Calculated properties

Cs2AuH in R-3m
functional: WC
ΔEf: -0.2 eV atom⁻¹